When AlN(10-10), with one F on each top Al and one H on each top N, after replacing 6.5 N per nm² by 3 F each (0.93 nm² cell) is calculated with r²SCAN+rVV10 (remark: a rebuilt layer, which a real surface needn't reach), the mean net Bader charge before modification, lifted surface Al atoms bonded to 3 added F atoms is 2.53 e, the Bader charge after modification (mean), lifted surface Al bonded to 3 added F is 2.62 e, the mean intact Al–N back-bond length prior to modification for a raised surface Al atom that binds 3 added F is 1.893 Å and the avg. Al–N backbond length, post-modification (intact bonds only, raised surface Al with 3 added F attached) is 1.926 Å.
We ran RPBE at r²SCAN's lattice on a C_{i} center in α-quartz silicon dioxide (P3221, #154) (charge state -2, C1 symmetry) and found that its C-O bond distance at the defect site is 1.458 Å.
When the gas-phase dissociative electron attachment e⁻ + MgH(NMe2) → Mg(NMe2) + H⁻ is calculated with r²SCAN-D4//ωB97X-D3(BJ) (remark: not checked against measurements), the thermodynamic threshold energy at 0 K is 2.13 eV.
When the reaction O-H* + Ru(dmpd)2 → O-Ru(dmpd)* + Hdmpd (Ru(dmpd)2 = bis(2,4-dimethylpentadienyl)ruthenium) on a-HfO2 (6.7 OH/nm²) (simulation cell cross-section 1.19 nm²) is calculated with HSE06-D3(BJ)//r²SCAN+rVV10 (remark: r2SCAN+rVV10 missed its lab check on barriers; an approximate top, which may be no true saddle; one patch of a glass that a learned potential made; the saddle may be that of another motion), the activation barrier from the adsorbed state is 1.68 eV and the transition-state energy relative to the separated reactants is -0.04 eV.
When Sb substituting for Si at the coincidence interface of Si-terminated CoSi2(111) with N-terminated WC-type TaN(0001) (one solute atom per 0.86 nm², matched at 7:12 surface cells, rotated by 10.9°, TaN strained by -2.2% and -2.2%) is calculated with PBEsol (remark: the same calculation in r2SCAN missed its lab check; an idealized interface, with no sites tried inside the TaN; a lower structure may exist; the clean interface may be only metastable; the conductor would break within itself first; the fracture surfaces are metastable), the ΔW_sep per solute atom (Rice-Wang), solute on the CoSi2 fracture surface, negative for embrittlement is -1.51 eV.
When I hopping between interstitial positions in titanium mononitride (Fm-3m, #225) (at rest I takes a site of N and pushes that atom out, under 1 bar each of HI and H2, as if the solution stayed dilute and no compound formed) is calculated with PBEsol + harmonic transition-state theory on rescaled r²SCAN geometries and vibrations (remark: not checked against measurements; the small cell strains the interstitial, raising its energy; the small cell strains the saddle, raising its energy; a lower path may have been missed), the log10 permeability in atoms/(m·s) at 100 °C is -230.8, the log10 permeability in atoms/(m·s) at 400 °C is -120.3 and the log10 permeability in atoms/(m·s) at 800 °C is -69.0.
When the recoil ejection of Cl from the surface of initially clean Cu(111) surface with Cl at a coverage of 6.1 × 10¹⁴ cm⁻² (0.66 nm² slab at 0 K, outermost Cl with 3 bonds to substrate Cu, launched at 3.812 eV along the outward normal, single run) is calculated with r²SCAN molecular dynamics, the m(Cl) within the atomic spheres at t = 13.27 fs is 0.00 μ_B, the m(Cl) within the atomic spheres at t = 24.9 fs is 0.00 μ_B, the m(Cl) within the atomic spheres at t = 41.75 fs is 0.00 μ_B, the m(Cl) within the atomic spheres at t = 63.04 fs is 0.00 μ_B and the m(Cl) within the atomic spheres at t = 84.55 fs is 0.35 μ_B.
When the potassium–scandium neutral-atom pair in isolation (lowest electronic state found, relative to the separated-atom limit) is calculated with scalar-relativistic LDA (remark: not checked against measurements), the pair interaction energy at an interatomic distance of 1.1 Å is 59.18 eV, the pair interaction energy at an interatomic distance of 1.2 Å is 40.65 eV, the pair interaction energy at an interatomic distance of 1.3 Å is 28.01 eV, the pair interaction energy at an interatomic distance of 1.4 Å is 19.24 eV, the pair interaction energy at an interatomic distance of 1.5 Å is 13.12 eV and the pair interaction energy at an interatomic distance of 1.6 Å is 8.874 eV.
When an In atom (bonded to 5 O; 3.02 Å from the defect) at an O vacancy holding one H (charge -1; as H on metal; the missing O was bonded to 1 In, 1 Ga and 2 Zn; nearest metals Zn at 1.9 Å, Zn at 2.1 Å, In at 2.7 Å, Ga at 2.7 Å and Zn at 3.1 Å) in a-InGaZnO4 is calculated with HSE06 on r²SCAN geometries (remark: such values missed their lab check, which had only other elements; a learned potential made the glass; metals trap two of the electrons, and in HSE06 such forms are almost never as stable as charge +1), the quadrupole coupling constant C_Q of ¹¹⁵In is 251 MHz.
When the reaction In* + Al(C2H5)3(g) → [1 Al in In's place]* + In(C2H5)3(g) at a top In atom (originally bonded to 5 O) on clean In2O3(111) slab with the bixbyite structure (1.78 nm^2 surface supercell) is calculated with ωB97M-V//r²SCAN+rVV10 (remark: not checked against measurements), the reaction energy for the conversion step is -1.65 eV.
We ran ωB97M-V/SMD//B3LYP-D4 with 12 explicit outer waters on the aqueous half-reaction [WO2(OH)2(H2O)2] + e⁻ ⇌ [WO(OH)4(H2O)]⁻ (remark: the method's mean absolute error on like measurements is 0.19 V) and found that its E° vs SHE is -0.69 V.
When a Si dangling bond (backed by three Si, a centre of the Pb family) near the interface of interface between SiO2 and Si(001) in model 4 (1.3 Å into the Si from interface 1, total charge 0, reaction: Si• + H2 → Si-H + H) is calculated with LC-ωPBE (remark: one path at one site in one model; the released atom ends up bonded, not free; the same calculation in HSE06 missed its lab check), the EIS − E(DB⁰) − E(H2, gas) is 0.43 eV, the transition-state energy, ETS, with the bare neutral dangling bond and H2 in the gas phase as the energy zero is 1.31 eV, the EFS − E(DB⁰) − E(H2, gas) is 0.72 eV and the E(separated products) − E(separated reactants) is 1.00 eV.
We ran r²SCAN+rVV10 on r²SCAN geometries on an Mo atom dissolved interstitially in amorphous La2O3 (q = +2 e, Fermi level in mid-gap, arithmetic mean over the global-minimum sites of the cells) (remark: not checked against measurements; a learned potential made the glass; charge or spin leaves the guest in some cells; the glass settled further in some cells) and found that its solution energy with respect to elemental bulk Mo is 1.17 eV and its solution energy relative to a free Mo atom is -4.82 eV.
We ran rev-vdW-DF2//r²SCAN+rVV10 on TaF5-adsorbed hydroxylated α-Al2O3 (0001) surface, 15.3 bridging OH groups/nm² (molecularly adsorbed at 0.73 per nm²) (remark: not checked against measurements; counts from the monomer, though the vapour can be largely dimers; a bond of the surface opens) and found that its adsorption energy, defined as E(adsorbate/surface) − E(surface) − E(free adsorbate) is -1.73 eV.
When the reaction cyclo[C(CHCH2)CHCHCHCH]* → cyclo[C(CHCH)CHCHCHCH]* + H* on Ru(0001) is calculated with r²SCAN+rVV10//rev-vdW-DF2 (remark: the same calculation in rev-vdW-DF2 missed its lab check), the ETS − EIS, with the adsorbed reactant as initial state is 0.42 eV.
We ran r²SCAN+rVV10 on Sb-doped polar orthorhombic Hf0.5Zr0.5O2 (Pca2₁) with Sb on 12.5% of cation sites and charge-compensating vacancies on 3.12% of O sites (unstressed, disorder represented by a single Hf14Zr14Sb4O62 quasirandom cell) and found that its Born effective charge Z* of Sb (average) is 4.42 e, its Born effective charge Z* of Hf (average) is 5.28 e, its Born effective charge Z* of Zr (average) is 5.35 e and its Born effective charge Z* of O (average) is -2.69 e.
When the MoF6 adsorption complex on clean Ir(111) (molecularly adsorbed at 0.98 per nm²) is calculated with rev-vdW-DF2 (remark: the same calculation in r2SCAN+rVV10 missed its lab check; partly dissociated, with a bond stretched by over 18%), the adsorption energy, defined as E(adsorbate/surface) − E(surface) − E(free adsorbate) is -0.37 eV.
We ran PBEsol on r²SCAN+rVV10 geometries on a polar o-phase (Pca21) Hf0.5Zr0.5O2 (001) film with 6 layers of metal ions and vacuum on both sides (polar axis: c, ordering: alternate Hf and Zr planes, cell area: 26 Å², adsorbed per face: 4 H2O/cell, positive-to-negative face transfer: 1 H⁺/cell) (remark: not checked against measurements) and found that its γ_surf (mean of both faces, relative to the crystal and free H2O at 0 K) is -1.12 J m-2, its excess energy over the bulk monoclinic (P21/c) polymorph and free H2O molecules at 0 K is -251.6 meV per cation and its energy of the parent bulk crystal relative to the bulk monoclinic (P21/c) phase is 55.8 meV per cation.
We ran ωB97X-D3(BJ) on gaseous CF2I (name: difluoroiodomethyl radical) and found that its r(C-F) (center to ligand) is 1.322 Å, its C–I distance is 2.102 Å, its angle between two C–F bonds is 110 deg and its angle subtended at C by F and I is 115 deg.
We ran r²SCAN+rVV10 on a free-standing (001) slab of tetragonal (P42/nmc) ZrO2 with 8 cation layers (indexing cell 3.6 Å × 3.6 Å × 5.2 Å, H2O uptake of 2 per 26 Å² per side) (remark: not checked against measurements; it may have no barrier to the lower form; sensitive to the arrangement of H; only metastable; the k-mesh can miss a band edge) and found that its ionisation potential averaged over the two faces is 6.53 eV, its mean electron affinity of the two faces is 2.21 eV and its calculated band-gap energy (counting any surface states) is 4.33 eV.
When an O atom (neighbours Ga at 1.92 Å (which has 5 O), Ga at 1.94 Å (5 O), Zn at 2.03 Å (4 O), In at 2.43 Å (6 O)) in In-Ga-Zn oxide (amorphous, 2:3:1 metal atomic ratio) (no defects, quench #1) is calculated with HSE06 ΔSCF on r²SCAN geometries (remark: not checked against measurements; a learned potential made the glass), the O 1s chemical shift in binding energy, referenced to the average of all O sites in the defect-free film is 0.00 eV.
We ran r²SCAN-D4/SMD//B3LYP-D4 on aqueous-phase scission of the silicon–oxygen bond in SiF3-OSi(OSiH3)3 (a molecular model for SiO2) by H3PO4 (associative attack at 1 molar etchant, with 3 more water molecules included explicitly) (remark: this method missed its lab check; in ωB97M-V/SMD it lies below a neighboring minimum, so is no barrier from that side) and found that its G(TS1) − G(separated reactants) for Si–O formation at 25 °C is 14.1 kJ mol⁻¹ and its relative Gibbs energy of TS2 (hydrogen transfer, 25 °C, separated reactants as zero) is 26.6 kJ mol⁻¹.
When interstitial H (charge 0; as H on metal; nearest metals Zn at 1.7 Å, Zn at 1.8 Å, Ga at 2.9 Å, Ga at 3.0 Å and In at 3.1 Å) in In-Ga-Zn oxide (amorphous, 1:4:1 metal atomic ratio) is calculated with r2SCAN (remark: not checked against measurements; a learned potential made the glass; the structure isn't a minimum in HSE06; this form is never the stable one in HSE06), the standard deviation σ of the entire In, Ga and H hyperfine pattern in ESR is 14.5 mT, the standard deviation σ of the entire In, Ga and H hyperfine pattern in ESR after removing the nucleus with the largest contribution is 4.9 mT and the spin participation ratio (as a fraction of a cell of about 170 atoms) is 0.042.
When MoO2Cl2 adsorbed on a full inhibitor layer of butyltrihydroxysilane (bound by Si(nBu)(OH)3 + NH2* → SiC4H11O3* + NH3; 3.4 per nm²) on amorphous Si3N4 with 4.3×10¹⁴ cm⁻² NH2 and 4.3×10¹⁴ cm⁻² NH (simulation cell cross-section 1.16 nm²) is calculated with rev-vdW-DF2//r²SCAN+rVV10 (remark: not checked against measurements; one patch of a glass that a learned potential made; the slab has a lower form), the ΔE_ads for the molecularly adsorbed state (negative = stable) is -0.32 eV.
We ran HSE06 on a nearest-neighbor O_{i}–H_{i} pair in diamond cubic silicon (Fd-3m, #227) (spin magnetic moments of 0 and 1 μB in charge states +1 and 0, respectively) (remark: one charge is never the lowest (negative U); such values missed their lab check) and found that its structural relaxation energy of the q = +1 state from the atomic positions of the q = 0 state is 0.09 eV, its Huang–Rhys factor in charge state +1, starting from the geometry of charge state 0 is 2.9, its ħΩ (charge +1, +1/0 configuration coordinate) is 30 meV, its structural relaxation energy of the q = 0 state from the atomic positions of the q = +1 state is 0.05 eV, its Huang–Rhys factor in charge state 0, starting from the geometry of charge state +1 is 2.6 and its ħΩ (charge 0, +1/0 configuration coordinate) is 21 meV.
When the gas-phase ion-pair formation e⁻ + SiHMe3 → SiHMe2⁺ + CH3⁻ + e⁻ is calculated with CCSD(T)//ωB97X-D3(BJ) (remark: not checked against measurements), the thermodynamic threshold energy at 0 K is 10.57 eV.
When the breaking of a residual Si–Cl bond in SiO2 (modeled as a Si(OSiH3)(OH)2-Cl cluster) by OH⁻ in water (adduct-free direct pathway, 1 M etchant, 3 added explicit waters) is calculated with PBE0-D3(BJ)/SMD//B3LYP-D4 (remark: this method missed its lab check; the change with temperature is unreliable), the log10 of the per-bond transition state theory rate in s⁻¹ at 80 °C in 1 M etchant is 4.9.
When Br on Si's site in β-MoSi2 (P6222) is calculated with DD-RSH-CAM (remark: this charge state isn't settled), the dNN(Br–Mo) at q = +1 is 2.48 Å, the off-center distance of the Br dopant, charge state +1 is 0.17 Å, the dNN(Br–Mo) at q = -1 is 2.49 Å, the off-center distance of the Br dopant, charge state -1 is 0.18 Å, the dNN(Br–Mo) at q = -3 is 2.60 Å and the off-center distance of the Br dopant, charge state -3 is 0.13 Å.
When CH3NH2(ads) → CH3NH(ads) + H(ads) on HfSi(210) (Si termination, b < c < a setting) is calculated with RPBE//rev-vdW-DF2, the ETS − EIS, with the adsorbed reactant as initial state is 1.23 eV and the saddle-point energy with respect to the gaseous reactant is 0.32 eV.
We ran rev-vdW-DF2//r²SCAN+rVV10 on the reaction HCl(g) → Cl(surface) + 1/2 H2(g) on initially bare Mo(100), after adsorbing 5.1 Cl per nm² (0.79 nm² cell) (remark: r2SCAN+rVV10 missed its lab check; a rebuilt layer, which a real surface needn't reach; r2SCAN+rVV10's magnetism here may be an artefact) and found that its mean reaction energy between zero coverage and this coverage is -2.30 eV.
When gaseous Ru(allyl)I(CO)⁻ (doublet, anion of: (allyl)(carbonyl)iodoruthenium) is calculated with ωB97X-D3(BJ), the shortest Ru–C bond length (central atom to ligand) is 1.847 Å, the longest center-to-ligand Ru–C distance is 2.228 Å, the Ru–I distance is 2.690 Å, the angle subtended at Ru by C and I is 98 deg, the C-Ru-allyl angle is 130 degrees and the I-Ru-allyl angle is 131 degrees.
When W(110) with 25% of its top-layer atoms replaced by Ti is calculated with PBEsol (remark: the added element's arrangement is assumed), the work function φ is 4.78 eV.